| compound | space group | method | N(E) within ~0.2 eV of EF [states/eV per atom] |
|---|---|---|---|
| Ag₂Te₃ | Immm | MGGAC | 0.248 |